Simulation summary

gaseous MoCl(NH2), name: amidochloromolybdenum by binary-encounter-Bethe (BEB) theory on Hartree-Fock orbitals with an ωB97M-V threshold (remark: not checked against measurements; Hartree-Fock's electronic state may differ from DFT's) => total electron impact ionisation cross-section at 10 eV 0.225 Å², total electron impact ionisation cross-section at 12 eV 0.700 Å², total electron impact ionisation cross-section at 15 eV 2.28 Å², total electron impact ionisation cross-section at 20 eV 4.82 Å², total electron impact ionisation cross-section at 30 eV 8.00 Å², total electron impact ionisation cross-section at 50 eV 10.4 Å²
Σ3 (55-4)/(-1-18) [1-10] asymmetric tilt GB in bcc W by RPBE (remark: not checked against measurements) => W_sep 5.73 J/m^2
the aqueous cleavage of the Si-C bond of Si(OH)F2-CH3 (a cluster model of a low-k organosilicate) by acid hydrolysis with H3O⁺, 3 further explicit waters, etchant at 1 mol/L, associative path by DLPNO-CCSD(T)/CBS//B3LYP-D4 plus ωB97M-V/SMD solvation (remark: this method missed its lab check; the change with temperature is unreliable; probably too high, as the hydronium must stay beside the bond) => log10(k_Eyring/s⁻¹) per bond at 80 °C with 1 mol/L etchant -18.6, log10(k_Eyring/s⁻¹) per bond at 160 °C with 1 mol/L etchant -14.6
(100) 180° DW in polar Pca21-phase Hf0.5Zr0.5O2, with the tetragonal pattern kept and the polar layers in register, cations ordered in planes that alternate along c, at -1% biaxial strain across the polar axis by DFT-PBEsol (remark: not checked against measurements) => domain wall formation energy (DWE) 237.2 mJ/m², barrier for the whole wall to move one step, with oxygen staying in its cation tetrahedron 95.5 mJ/m², change in polarization across the wall, with oxygen staying in its cation tetrahedron 115.0 μC/cm²
non-crystalline SiBCN with 8 atom % H (represented by Si28B24N54C8H10), reaction Si-N + HF → Si-F + H-N of one molecule with one Si-N bond, at one 1.83 Å bond picked for a low product, with the attacked Si bonded to 3 N and 1 C, and the leaving N to 1 B and 2 Si at angles of 97° and 127° to the bond, with the molecule beside it, before it reacts by r2SCAN+rVV10 (remark: the glass is a bond-switching model) => distance of the departing nitrogen atom from the attacked silicon atom 1.84 Å, distance of the molecule's fluorine atom from the attacked silicon atom 2.95 Å, F(molecule)–H(transferred) distance 0.97 Å, separation between the departing nitrogen and the hydrogen being transferred 3.35 Å
CN adlayer on the Si-terminated ZrSi2(021) surface (c < a < b), surface cell area 0.92 nm² by RPBE//rev-vdW-DF2 (remark: not checked against measurements; the surface itself rearranges; at best metastable in rev-vdW-DF2; lies above a mixture of thinner and denser layers in rev-vdW-DF2; may be far too high, as forms that rebuild the surface were set aside) => integral formation energy per adsorbate at 10.9 nm⁻² coverage, vs. CH4(g), NH3(g) and H2(g) 3.12 eV, integral formation energy per adsorbate at 14.2 nm⁻² coverage, vs. CH4(g), NH3(g) and H2(g) 3.11 eV
P21/c phase of Hf0.5Zr0.5O2, epitaxially strained to the (001) plane of the polar phase at -2% biaxial strain, in its own lowest-energy orientation, single Hf16Zr16O64 SQS by DFT-r2SCAN (remark: not checked against measurements) => energy relative to the polar orthorhombic Pca2_1 film -46.6 meV per formula unit
amorphous SiO2 with 4.1 F per nm², etch step (*O)SiF3 + FNO(g) → *ONO + SiF4(g) (FNO breaking the last Si-O back bond; once the site has reacted with 1 HF), at the Si that starts bonded to F at 1.56, F at 1.57, F at 1.57 and O at 1.61 Å, whose 1.61 Å bond breaks, 1.45 nm² cell by transition-state theory on HSE06-D3(BJ)//r2SCAN+rVV10 (remark: r2SCAN+rVV10 missed its lab check on barriers; a lower path may exist; one patch of a glass that a learned potential made; one site of one small amorphous model; the surface is metastable, as it has a lower form) => log10 of the forward rate per vacant site (s⁻¹) from the gas at a reactant partial pressure of 1 Torr and 25 °C -7.3, log10 of the forward rate per vacant site (s⁻¹) from the gas at a reactant partial pressure of 1 Torr and 250 °C -4.0, log10 of the forward rate per vacant site (s⁻¹) from the gas at a reactant partial pressure of 1 Torr and 600 °C -2.0, log10 of the forward rate constant (s⁻¹) at 25 °C, starting from the adsorbed reactant 1.2
Mo (Im-3m), pair of substitutional titanium (replacing molybdenum) and interstitial oxygen atoms, 3.53 Å pair in a 108-site cell, 2 host atoms common to both first shells, O–Mo coordination number 6 by DFT-r2SCAN (remark: not checked against measurements) => binding energy (positive for attraction) 0.055 eV
GaAs(100)-(2×2), ending in As dimers with one H each, band of the As-H stretch of AsH bonded to As and two Ga (4 modes per cell), cell area 1.3 nm² by DFT-PBEsol => bond length averaged over the stretching bonds 1.525 Å
aqueous Al(OH)2(H2O)-NHAl(OH)2(H2O) + HF2⁻ reaction (Al–N cleavage, AlN cluster model), with 3 extra explicit water molecules and 1 M etchant, route where the new group first attaches to the metal by PBE0-D3(BJ)/SMD//B3LYP-D4 (remark: this method missed its lab check; includes the metal's uptake of water; the metal may hold too few waters; forms with a further bridge, which can be much lower, were left out) => ΔGPC relative to isolated reactants (T = 25 °C) -98.9 kJ mol⁻¹
free-standing 2H-MoTe2 monolayer with Os at the Mo site by dielectric-dependent range-separated hybrid r2SCAN => most stable charge state for EF at midgap 0.00 e, maximum stable defect charge q_max 2 e, smallest stable q (signed) -1 e
amorphous oxide of Ga and Zn in the atomic ratio 1:1, O atom (bonded to 1 Ga and 2 Zn; to 1 Ga and 3 Zn without the defect; 2.64 Å from the defect) at interstitial H (charge -1; as a hydroxyl; nearest metals Ga at 2.4 Å, Zn at 2.4 Å, Zn at 2.7 Å, Zn at 3.1 Å and Zn at 3.2 Å) by DFT-r2SCAN (remark: such values missed their lab check; a learned potential made the glass; metals trap two of the electrons, and in HSE06 such forms are almost never as stable as charge +1; includes a lasting rearrangement of the glass) => ¹⁷O quadrupolar coupling constant C_Q -3.78 MHz, electric field gradient asymmetry parameter 0.86
beta-Ga2O3, point defect V(Ga), gallium site having 4 oxygen neighbours, mean distance 1.84 Å, excess of spin-up over spin-down worth 1 μB at charge -2 and 0 μB at charge -3, charge -3 relaxed to a metastable form by DFT-r2SCAN (remark: one charge is never the lowest (negative U); this method missed its lab check) => (3-/2-) triple acceptor level above the valence band 1.47 eV, (3-/2-) triple acceptor level below the conduction band 1.55 eV
a-InGaZnO (In:Ga:Zn = 4:1:1), In atom (with a share of the trapped electrons; neighbours O at 2.18, 2.19, 2.23 and 2.56 Å; nearest metal In at 2.95 Å; 1.73 Å from the defect) at an O vacancy holding one H (charge -1; as H on metal; the missing O was bonded to 2 In and 1 Ga; nearest metals In at 1.7 Å, In at 1.8 Å, In at 2.1 Å, In at 3.0 Å and In at 3.6 Å) by LAK on r2SCAN geometries (remark: such values missed their lab check, which had only other elements; a learned potential made the glass; it may ionize in a larger cell; metals trap two of the electrons, and in HSE06 such forms are almost never as stable as charge +1) => ¹¹⁵In quadrupolar coupling constant C_Q 198 MHz, electric field gradient asymmetry parameter 0.67
In on S's site in free-standing monolayer 2H-MoS2 by dielectric-dependent range-separated hybrid r2SCAN (remark: such values missed their lab check) => (0/+) donor level above the valence band 1.02 eV, (0/+) donor level below the conduction band 1.73 eV, vacuum-referenced (+1/0) charge transition level -5.64 eV, (-/0) acceptor level above the valence band 2.04 eV, (-/0) acceptor level below the conduction band 0.72 eV, vacuum-referenced (0/-1) charge transition level -4.62 eV
GaAs (F-43m) at a substitutional O doping level of 8.1×10²⁰ cm⁻³ (As-site dopant fraction x = 3.7%), periodic neutral impurities, r2SCAN lattice of the undoped host, spin-orbit coupling neglected by TASK on r2SCAN geometries (remark: not checked against measurements; one dopant per cell can't show mixed charge states) => free-carrier-to-dopant ratio n_free/N_dop (carriers in host bands) 0.00
the gas-phase reaction Ga(OSiMe3)3 → Ga(OSiMe3)2 + OSiMe3 by PBE0-D3(BJ) => d_reactant(Ga-O), leaving ligand 1.755 Å, Σ(Wiberg-Mayer bond orders) to the leaving ligand 0.85, relaxed bond stiffness (inverse compliance) of the bond being cleaved 398 N/m, atoms-in-molecules (AIM) charge on the leaving ligand in the reactant -0.64 e, unrelaxed electronic dissociation energy 447 kJ mol⁻¹
clean Si(001)-(2×1) apart from the reaction site, reaction SnH2* → Sn* + H2(g) (elimination from an adsorbed fragment; the group's H leaves with one of its own H atoms) bridging neighbouring atoms of two dimers in one row (Si and Si), 2.36 nm² surface cell by HSE06-D3(BJ)//r2SCAN+rVV10 (remark: not checked against measurements; a state with two lone dangling bonds may have a lower, spin-polarized form) => reaction energy including product desorption 0.39 eV, surface reaction energy excluding product desorption 0.28 eV, desorption energy of the gaseous product 0.11 eV
gas-phase dissociation MoCpH(CO)3⁺ → MoCpH(CO)2⁺ + CO by ωB97M-V//ωB97X-D3(BJ) (remark: not checked against measurements; far from the other functionals) => energy change on dissociation at 0 K 1.67 eV
wurtzite GaN doped with 8.33% In on the cation sites, (0001) growth plane, -1% biaxial strain, disorder represented by a single quasi-random Ga44In4N48 supercell by DFT-PBEsol (remark: not checked against measurements) => ε⊥^S (static, E ⊥ c) 10.15, εzz (static, z ∥ c) at constant strain 11.42
amorphous GeO2 by DD-PBE0 on r2SCAN+rVV10 cells (remark: a learned potential made the glass) => calculated band gap including tail states 7.73 eV
gas-phase EI fragmentation pathway ScCl2I + e⁻ → ScCl2 + I⁺ + 2e⁻ by r2SCAN-D4//ωB97X-D3(BJ) (remark: not checked against measurements; includes a large, rough spin-orbit shift) => 0 K thermochemical threshold energy 14.19 eV
Ge (Fd-3m) with As on 0.463% of the Ge sites (2.0×10²⁰ cm⁻³), periodic array of neutral dopants, at the undoped r2SCAN lattice, no spin-orbit coupling, conduction band edge taken at L by TASK on r2SCAN geometries (remark: the same calculation in HSE06 missed its lab check) => Burstein–Moss shift of the undoped host at the same electron concentration in the rigid-band approximation 0.299 eV, Drude effective mass of the dopant-free host with as many conduction electrons, modelled with rigid bands 0.140 m0, unscreened plasma energy Ep for an equal density of conduction electrons in the frozen band structure of the undoped crystal 1.41 eV
rutile SnO2 (P4_2/mnm), point defect N(O), global-minimum configuration found for each charge state by DD-r2SCAN (remark: not checked against measurements) => defect relaxation volume for q = 0 3.0 Å^3
gas-phase reaction Ga(OH)3 → Ga(OH)2 + OH by a collision-limit estimate on CCSD(T)//PBE0-D3(BJ) (remark: not checked against measurements) => log10 of the upper limit to the high-pressure-limit rate constant (s⁻¹) at 200 °C -29.5, log10 of the upper limit to the high-pressure-limit rate constant (s⁻¹) at 300 °C -21.2, log10 of the upper limit to the high-pressure-limit rate constant (s⁻¹) at 400 °C -15.4
Cr-doped polar orthorhombic ZrO2 (Pca2₁) with Cr on 12.5% of cation sites and charge-compensating vacancies on 3.12% of O sites, 0 GPa, Zr28Cr4O62 quasirandom supercell, single configuration, single domain, 1-axis on the long axis, 3-axis on the polarization vector as defined from cubic fluorite by r2SCAN+rVV10 (remark: not checked against measurements) => piezoelectric charge constant d33 -1.7 pm/V, piezoelectric charge constant d31 -0.4 pm/V, piezoelectric charge constant d32 -3.0 pm/V, piezoelectric charge constant d15 -0.9 pm/V, piezoelectric charge constant d24 9.0 pm/V, effective piezoelectric coefficient d33,f of a clamped film along c -2.98 pm/V
β-ZrF4 (100) facet, reaction Zr* + 4 F* + CF3COOH(g) → Zr vacancy + ZrF3(CF3COO)(g) + HF(g) at a top Zr atom (originally bonded to 6 F), 1.54 nm² surface cell by HSE06-D3(BJ)//r2SCAN+rVV10 (remark: r2SCAN+rVV10 missed its lab check on which materials etch) => net reaction energy per atom removed 3.38 eV
ruthenium–iodine neutral-atom pair in isolation, in the lowest electronic state located by scalar-relativistic r2SCAN => HOMO energy at 2.4 Å -4.80 eV
polar orthorhombic (space group No. 29) HfO2 co-substituted with Gd (6.25% of cation sites) and Ce (3.12% of cation sites) plus compensating O-site vacancies (1.56% of O sites), stress-free, single Hf29Gd2CeO63 special quasirandom structure, collective polarization reversal through the nonpolar tetragonal intermediate by DFT (LDA) (remark: the same calculation in r2SCAN+rVV10 missed its lab check; real films switch at far lower fields) => intrinsic switching field from the maximum slope of the energy path, forward 13.0 MV/cm, intrinsic switching field from the maximum slope of the energy path, backward 9.2 MV/cm
InGaZnO4 (P2/m), Sn on Ga's site next to interstitial F, Ga and Zn ordered in rows, charge +1, spin 1/2, about Cs symmetry, nucleus: F with 2 Zn at 1.95 Å and 1 Sn at 2.07 Å, part of the defect, 2.29 Å from the atom with the most spin by PBEsol on HSE06 geometries => local spin population from Voronoi analysis 0.026 electrons
Cu-Al compound CuAl2 (I4/mcm), F(i) migration, in the (001) plane, where transport is slowest by RPBE + harmonic transition-state theory on rescaled r2SCAN geometries and vibrations (remark: not checked against measurements) => log10 of the diffusion coefficient in m²/s at 100 °C -22.0, log10 of the diffusion coefficient in m²/s at 400 °C -14.9, log10 of the diffusion coefficient in m²/s at 800 °C -11.6, apparent activation energy of the diffusion coefficient at 400 °C 1.18 eV, log₁₀[D₀/(m² s⁻¹)] at 400 °C -6.1